Computed values

Compound; Symmetry; System; Theory; Remark; Result
ordered Sc0.5Ga0.5N; R-3m; silicon substituting for nitrogen, 1 in 14; WC; doubtful; "net spin magnetization integrated over the cell 0.289 μB; largest atomic spin magnetic moment 0.073 μB"
MnS; R-3m; neutral vacancy on the manganese sublattice, 28-atom cell; DFT (PBEsol); doubtful: the moment doesn't fit the electron count, so bands are partly filled on this k-mesh; "net spin magnetization integrated over the cell 4.165 μB; largest atomic spin magnetic moment 4.015 μB"
ordered In0.5Al1.5O3; R3; nitrogen substituting for oxygen (4-fold site), 8.33% N; RPBE; -; "net spin magnetization integrated over the cell 0.998 μB; largest atomic spin magnetic moment 0.511 μB"
LaCuOSe; P4/nmm; zirconium substituting for lanthanum, 1 in 8; RPBE; -; "net spin magnetization integrated over the cell 0.935 μB; largest atomic spin magnetic moment 0.524 μB"
wurtzite AlP; P63mc; neutral P interstitial, 36-atom cell; DFT-LDA; doubtful; "net spin magnetization integrated over the cell 0.491 μB; largest atomic spin magnetic moment 0.143 μB"
Al3PAsSb; P3m1; selenium substituting for phosphorus, 1 in 4; DFT-LDA; doubtful; "net spin magnetization integrated over the cell 0.179 μB; largest atomic spin magnetic moment 0.006 μB"
ordered Cd0.5Zn0.5O; P3m1; nitrogen substituting for oxygen (site 2 of 8), 12.5% N; r2SCAN meta-GGA; doubtful: the moment doesn't fit the electron count, so bands are partly filled on this k-mesh; "net spin magnetization integrated over the cell 0.751 μB; largest atomic spin magnetic moment 0.416 μB"
ferroelectric LiNbO3; R3c; neutral Nb vacancy, 40-atom cell; DFT (PBEsol); -; "net spin magnetization integrated over the cell 5 μB; largest atomic spin magnetic moment 0.821 μB"
beta-Ge3N4; P63/m; Al substituting for Ge, 1 in 12; DFT (PBE); doubtful; "net spin magnetization integrated over the cell 0.176 μB; largest atomic spin magnetic moment 0.150 μB"
Al2BAs3; P3m1; silicon substituting for boron (site 2 of 2), 1 in 6; r2SCAN meta-GGA; doubtful; "net spin magnetization integrated over the cell 0.375 μB; largest atomic spin magnetic moment 0.057 μB"
Mo4S5SeTe2; P3m1; Bi substituting for Mo (site 3 of 4), 25% Bi; PBE+D3(BJ); doubtful; "net spin magnetization integrated over the cell 0.130 μB; largest atomic spin magnetic moment 0.033 μB"
natisite-type Li2TiSiO5; -; neutral vacancy on the silicon sublattice, 36-atom cell; DFT (PBEsol); -; "net spin magnetization integrated over the cell 4 μB; largest atomic spin magnetic moment 0.739 μB"
Al6PAs5; P3m1; neutral Al vacancy (site 6 of 6), 48-atom cell; PW91; doubtful; net spin magnetization integrated over the cell 1.055 μB
Li2MgPb; P63/mmc; neutral lithium antisite on the lead site, 24-atom cell; r2SCAN+rVV10; doubtful: the moment doesn't fit the electron count, so bands are partly filled on this k-mesh; "net spin magnetization integrated over the cell 1.518 μB; largest atomic spin magnetic moment 0.027 μB"
B-Nb2O5; -; tin substituting for niobium, 1 in 8; DFT (PBE); doubtful: the moment doesn't fit the electron count, so bands are partly filled on this k-mesh; "net spin magnetization integrated over the cell 0.750 μB; largest atomic spin magnetic moment 0.090 μB"
ScGa3Al2N6; P3m1; Sn substituting for Al (site 2 of 2), 16.7% Sn; DFT (PBE); doubtful; "net spin magnetization integrated over the cell 0.426 μB; largest atomic spin magnetic moment 0.069 μB"
Ga3Te2Se; -; Sb substituting for Te (site 4 of 4) in a sheet, 1 in 12; PBEsol+D3; doubtful; "net spin magnetization integrated over the cell 0.400 μB; largest atomic spin magnetic moment 0.057 μB"
Rb2SnBr3Cl3; Fmm2; neutral Cl interstitial, 36-atom cell; r2SCAN meta-GGA; -; "net spin magnetization integrated over the cell 1 μB; largest atomic spin magnetic moment 0.471 μB"
Ga4PAs3; R3m; Sn substituting for As (site 1 of 3), 1 in 12; DFT (PBEsol); doubtful: the moment doesn't fit the electron count, so bands are partly filled on this k-mesh; "net spin magnetization integrated over the cell 0.559 μB; largest atomic spin magnetic moment 0.114 μB"
InAl5N6; Cm; neutral vacancy on the aluminum sublattice (site 2 of 5), 24-atom cell; DFT (PBEsol); doubtful; net spin magnetization integrated over the cell 2.999 μB
Zr3GeO8; I-42m; neutral vacancy on the zirconium sublattice (4-fold site), 24-atom cell; DFT (PBEsol); -; "net spin magnetization integrated over the cell 3.999 μB; largest atomic spin magnetic moment 0.549 μB"
Li16Nb2N8O; R-3; sulfur substituting for nitrogen (site 1 of 2), 1 in 8; mBJ; -; "net spin magnetization integrated over the cell 1 μB; largest atomic spin magnetic moment 0.437 μB"
GaAlAsSb; R3m; neutral aluminum antisite on the arsenic site, 28-atom cell; DFT (PBE); doubtful; "net spin magnetization integrated over the cell 0.290 μB; largest atomic spin magnetic moment 0.028 μB"
ordered AlP0.75As0.25; R3m; germanium substituting for phosphorus (site 2 of 3), 1 in 12; mBJ; doubtful: the moment doesn't fit the electron count, so bands are partly filled on this k-mesh; "net spin magnetization integrated over the cell 0.778 μB; largest atomic spin magnetic moment 0.228 μB"